First-principles data

crystal & space group & case & functional & remark & substitution energy [eV] \\
\hline
hafnium tantalum vanadium carbide HfTa3V4C8 & Pm, #6 & tungsten on the vanadium site (site 2 of 4), 1 out of 8 & PET-OMat-S (machine-learned potential) & - & 1.01 \\
Sc4IrCo2 intermetallic & R-3m, #166 & zinc on the cobalt site, 1 out of 8 & r2SCAN & - & -0.73 \\
Nb2V3Fe intermetallic & R-3m, #166 & manganese on the iron site, 1 out of 4 & PBEsol & - & -0.15 \\
Sr3SiO5 & I4/mcm, #140 & lanthanum on the strontium site (10-fold site), 1 out of 12 & LDA & doubtful: it includes the strain energy of another functional's geometry & 1.42 \\
Ca3Cu2 intermetallic & P4/mbm, #127 & scandium on the calcium site (6-fold site), 1 out of 18 & r2SCAN & - & 0.23 \\
rock-salt NbC & - & nitrogen on the carbon site, 1 out of 27 & r2SCAN+D3(BJ)-ATM & doubtful & -1.23 \\
MoIr3 & P63/mmc & Fe substituting for Mo, 1 in 6 & r2SCAN & - & 0.67 \\
Al5P2As2Sb & Cm, #8 & tellurium on the phosphorus site (site 1 of 2), 1 out of 10 & HSE06 & doubtful: it includes the strain energy of another functional's geometry & 1.50 \\
scandium cobalt chloride Sc7CoCl12 & R-3, #148 & titanium on the scandium site (next to 5 Cl and 1 Co), 1 out of 14 & HSE06 & - & 1.06 \\
Sc6GeS5 & C2/m & B substituting for S (site 3 of 3), 1 in 20 & r2SCAN & doubtful & 2.61 \\
Zr6AuSn intermetallic & Pm-3, #200 & cadmium on the tin site, 1 out of 4 & HSE06 & - & 1.47 \\
copper oxide CuO & P4_2/mmc, #131 & silver on the copper site, 1 out of 16 & HSE06 & - & 0.80 \\
Ag5Cu2 intermetallic & I4/mmm, #139 & gold on the silver site (site 3 of 3), 1 out of 25 & r2SCAN+D4 & doubtful: it includes the strain energy of another functional's geometry & -0.26 \\
Hf5S6Te4 & P3m1, #156 & selenium on the sulfur site (site 2 of 6), 1 out of 18 & SevenNet-l3i5 (machine-learned potential) & doubtful: it includes the strain energy of another functional's geometry & 0.28 \\
Sr2AlO3H & I4mm, #107 & cadmium on the aluminum site, 1 out of 9 & HSE06 & doubtful: it includes the strain energy of another functional's geometry & 8.02 \\
MgZnSi2P4 & I-4, #82 & beryllium on the magnesium site, 1 out of 5 & HSE06 & doubtful: it includes the strain energy of another functional's geometry & 0.42 \\
scandium molybdenum arsenide Sc6MoAs2 & P-62m, #189 & lutetium on the scandium site (12-fold site), 1 out of 18 & r2SCAN+rVV10 & doubtful: it includes the strain energy of another functional's geometry & 0.35 \\
barium ruthenium oxide Ba4Ru3O10 & Cmce, #64 & nitrogen on the oxygen site (site 1 of 4), 1 out of 20 & MACE-MPA-0 (machine-learned potential) & - & 2.27 \\
Nb3Mo4 & R-3 & W substituting for Nb, 1 in 12 & r2SCAN+SOC & doubtful: it includes the strain energy of another functional's geometry & 0.13 \\
HfTaNi6 intermetallic & P-6m2, #187 & platinum on the nickel site (site 1 of 2), 1 out of 18 & r2SCAN & - & -0.76 \\
scandium indium telluride ScInTe2 & R3m, #160 & antimony on the tellurium site (site 1 of 2), 1 out of 14 & r2SCAN & - & 1.24 \\
δ-Al3Ni2 & - & molybdenum on the aluminum site (6-fold site), 1 out of 18 & r2SCAN & doubtful & 2.91 \\
MoO3-II & - & tin on the molybdenum site, 1 out of 8 & rVV10 & - & 6.19 \\
pyrite-type PdN2 & - & tin on the palladium site, 1 out of 16 & r2SCAN+rVV10 & doubtful & 0.94 \\
Zr2AuAg & I4/mmm & Pt substituting for Au, 1 in 8 & PBEsol & - & -0.68 \\
Mn2CoGa intermetallic & F-43m, #216 & copper on the cobalt site, 1 out of 8 & PET-OMat-S (machine-learned potential) & - & 0.64 \\
HgZn4SeTe4 & R3m & Sb substituting for Hg, 1 in 4 & r2SCAN & - & 1.68 \\
Al8As7Sb & Pmm2 & Si substituting for Al (site 6 of 6), 1 in 16 & r2SCAN & doubtful & 2.03 \\
In3Ga2As3Sb2 & F222, #22 & iron on the gallium site, 1 out of 6 & MACE-MPA-0 (machine-learned potential) & - & 1.52 \\
rubidium sodium indium iodide Rb2NaInI4 & P2/m, #10 & thallium on the indium site, 1 out of 4 & r2SCAN & - & -0.52 \\
chalcopyrite CuInTe2 & - & molybdenum on the indium site, 1 out of 8 & r2SCAN & - & 2.65 \\
PdCu4 intermetallic & C2/m, #12 & gold on the palladium site, 1 out of 6 & LDA & doubtful: it includes the strain energy of another functional's geometry & 0.26 \\